Simulation summary

CuAl(001)/LaPd3(110) junction / r2SCAN+rVV10 / work of separation: 3.44 J/m² / shortest distance across: 2.50 Å / contact potential: 0.239 eV
KMgF3(100) on top of BaZnOS(010) / r2SCAN+rVV10 with HSE06 band edges / valence offset (film less substrate): -3.32 eV / conduction offset (film less substrate): 3.10 eV
LuS(100)/Zn2SnO4(001) [spinel (100)] junction / r2SCAN+rVV10 / shortest distance across: 2.03 Å / interface dipole: -1.04 eV
Au(111)/InF3(01-12) junction, lattice match 2 / r2SCAN+rVV10 (remark: this method failed a lab check: work of separation) / work of separation: 0.645 J/m²
monoclinic Tl2Ge2O7 (space group P2_1/c) / HSEsol / net moment: 0.00 μB per atom
Pm-3m TbHg(110) on C2/m AlNbO4(110) / r2SCAN+rVV10 with HSE06 band edges (remark: this method failed a lab check: a barrier's change between two metals on one substrate; 4f levels left out) / electron barrier: 0.470 eV / hole barrier: 4.65 eV
tetragonal SrCdPF (space group P4/nmm) / HSE06 with spin-orbit coupling where it matters, averaged at 300 K, over all directions / mean hole mass in HSE06: 0.70 mₑ
Pm-3m SrTiO3(100) on I41/amd TiO2(112) / r2SCAN+rVV10 / work of separation: 0.934 J/m² / shortest distance across: 2.12 Å / interface dipole: 0.446 eV